DFT results

When Mg at the Σ5 (210)[001] symmetric tilt grain boundary in bcc Mo (one solute atom per 0.89 nm²) is calculated with RPBE (remark: the same calculation in r2SCAN missed its lab check), the segregation energy from a substitutional site in bulk Mo (negative if bound) (most stable site) is -0.59 eV.